First-principles data

DFT (LDA) gives a neutral Sb vacancy (V(Sb)) (site 3 of 5) in In7PAsSb5 in P1 (28-atom host supercell, chemical potentials taken from the elemental phases) (remark: doubtful: it includes the strain energy of another functional's geometry) a defect formation enthalpy ΔHf of 2.54 eV.
MACE-MPA-0 (machine-learned potential) predicts that the neutral Sn self-interstitial (Sn(i)) in Pb4Cd3SnSe8 in Pm (32-atom host supercell, chemical potentials taken from the elemental phases) (remark: doubtful: a label or description may not fit the structure that was computed) has a defect formation enthalpy ΔHf of 0.91 eV.
DFT (r2SCAN) predicts that neutral antisite Al on the Y sublattice (Al(Y)) in YScInAl in F-43m (32-atom host supercell, chemical potentials taken from the elemental phases) has a defect formation enthalpy ΔHf of 1.19 eV.
BEEF-vdW predicts that a neutral Sc vacancy (V(Sc)) in Sc2TiPt9 in P4/mmm (24-atom host supercell, chemical potentials taken from the elemental phases) (remark: doubtful: it includes the strain energy of another functional's geometry) has a defect formation enthalpy ΔHf of 4.71 eV.
DFT (LDA) predicts that neutral antisite Cu on the Al sublattice (Cu(Al)) in PtCu2Al in C2/m (36-atom host supercell, chemical potentials taken from the elemental phases) (remark: doubtful: it includes the strain energy of another functional's geometry) has a defect formation enthalpy ΔHf of 1.22 eV.
MACE-MPA-0 (machine-learned potential) gives a neutral Y vacancy in Y2ScGa9 in P4/mmm (48-atom cell, from the pure elements) a defect formation enthalpy ΔHf of 2.66 eV.
DFT (r2SCAN) predicts that the neutral Zr self-interstitial (Zr(i)) in Zr4InN in P2/m (24-atom host supercell, chemical potentials taken from the elemental phases) has a defect formation enthalpy ΔHf of 4.97 eV.
MACE-MPA-0 (machine-learned potential) gives the neutral Ir self-interstitial (Ir(i)) in Y4RuIr2 in R-3m (28-atom host supercell, chemical potentials taken from the elemental phases) a defect formation enthalpy ΔHf of -0.80 eV.